Simulation summary

When one CO2 molecule in amorphous SiO2 (at one cell's bottleneck, in a ring of 9 Si and 9 O atoms, centred 2.19 Å from the nearest atom of the undisturbed glass, closest contact C to O 2.53 Å, at the transition state) is calculated with r2SCAN+rVV10 (remark: a learned potential made the glass), the highest harmonic vibrational wavenumber of the guest in the rigid glass is 2420 cm-1, the 2nd highest harmonic frequency of the guest (host atoms fixed) is 1360 cm-1, the 3rd highest harmonic vibrational wavenumber of the guest in the rigid glass is 630 cm-1, the 4th highest harmonic eigenfrequency of the guest with the glass immobilised is 620 cm-1, the 5th highest harmonic eigenfrequency of the guest with the glass immobilised is 260 cm-1 and the 6th highest harmonic eigenfrequency of the guest with the glass immobilised is 210 cm-1.
We ran r2SCAN+rVV10 on one H2 molecule in amorphous SiOCN with 11% H (modelled as Si40O40N18C10H14) (at one cell's lowest site, centred 2.95 Å from the nearest atom of the undisturbed glass, closest contact H to H 2.84 Å, at rest) (remark: the glass is a bond-switching model) and found that its highest harmonic vibrational wavenumber of the guest in the rigid glass is 4340 cm-1, its 2nd highest harmonic frequency of the guest (host atoms fixed) is 260 cm-1, its 3rd highest harmonic vibrational wavenumber of the guest in the rigid glass is 170 cm-1 and its 4th highest harmonic eigenfrequency of the guest with the glass immobilised is 150 cm-1.
We ran r2SCAN+rVV10 on one CO molecule in glassy Si4O5N2 (bottleneck in one glass cell, saddle-point geometry, ring composition 8 Si + 3 N + 5 O, center-to-nearest-atom distance 1.92 Å in the unperturbed host, shortest contact r(C···O) = 2.34 Å) (remark: a learned potential made the glass; for the intact gas, which may also react with the glass) and found that its highest harmonic vibrational wavenumber of the guest in the rigid glass is 2150 cm-1, its 2nd highest harmonic frequency of the guest (host atoms fixed) is 310 cm-1, its 3rd highest harmonic vibrational wavenumber of the guest in the rigid glass is 290 cm-1, its 4th highest harmonic eigenfrequency of the guest with the glass immobilised is 180 cm-1 and its 5th highest harmonic eigenfrequency of the guest with the glass immobilised is 130 cm-1.
When one N2 molecule in porous low-k organosilicate glass (SiCOH) with two methyl groups per three Si atoms (simulated as Si27C18O45H54) (at the TS, bottleneck of one cell, d(center–nearest atom) = 2.98 Å in the unperturbed host, guest–host d_min = 2.96 Å for N···H) is calculated with r2SCAN+rVV10 (remark: the glass is a bond-switching model; what the saddle joins is unconfirmed; a lower path may be missing; the top is approximate, as no saddle converged), the highest harmonic vibrational wavenumber of the guest in the rigid glass is 2500 cm-1, the 2nd highest harmonic frequency of the guest (host atoms fixed) is 50 cm-1 and the 3rd highest harmonic vibrational wavenumber of the guest in the rigid glass is 50 cm-1.
We ran r2SCAN+rVV10 on one CO molecule in hydrogenated amorphous silicon carbonitride (SiCN:H) with 21% H (modelled as Si46N32C26H28) (at one cell's lowest site, centred 2.16 Å from the nearest atom of the undisturbed glass, closest contact O to H 2.48 Å, at rest) (remark: the glass is a bond-switching model; bonds of the glass change; for the intact gas, which may also react with the glass; counted from a lower form of the glass) and found that its highest harmonic vibrational wavenumber of the guest in the rigid glass is 2150 cm-1, its 2nd highest harmonic frequency of the guest (host atoms fixed) is 150 cm-1, its 3rd highest harmonic vibrational wavenumber of the guest in the rigid glass is 130 cm-1, its 4th highest harmonic eigenfrequency of the guest with the glass immobilised is 110 cm-1, its 5th highest harmonic eigenfrequency of the guest with the glass immobilised is 90 cm-1 and its 6th highest harmonic eigenfrequency of the guest with the glass immobilised is 50 cm-1.
When one H2O molecule in fluorosilicate glass (SiOF) with 7% F (modelled as Si36F8O68) (at one cell's bottleneck, in a ring of 11 Si and 11 O atoms, centred 1.96 Å from the nearest atom of the undisturbed glass, closest contact H to O 2.30 Å, at the transition state) is calculated with r2SCAN+rVV10 (remark: the glass is a bond-switching model), the 7th highest harmonic eigenfrequency of the guest with the glass immobilised is 210 cm-1 and the 8th highest harmonic eigenfrequency of the guest with the glass immobilised is 130 cm-1.
We ran r2SCAN+rVV10 on one He atom in hydrogenated amorphous silicon carbon nitride (SiCN:H) with 39 at.% H (model composition Si36N22C28H54) (most favorable site in one cell, center to nearest glass atom 2.68 Å before insertion, shortest contact after insertion 2.68 Å for He–H, no thermal motion) (remark: the glass is a bond-switching model) and found that its highest harmonic vibrational wavenumber of the guest in the rigid glass is 70 cm-1.
We ran r2SCAN+rVV10 on one CO2 molecule in amorphous SiBCN with 8% H (modelled as Si28B24N54C8H10) (at one cell's bottleneck, in a ring of 7 Si, 4 B, 1 C and 10 N atoms, centred 2.17 Å from the nearest atom of the undisturbed glass, closest contact O to H 2.05 Å, at the transition state) (remark: the glass is a bond-switching model; for the intact gas, which may also react with the glass) and found that its 7th highest harmonic eigenfrequency of the guest with the glass immobilised is 170 cm-1 and its 8th highest harmonic eigenfrequency of the guest with the glass immobilised is 110 cm-1.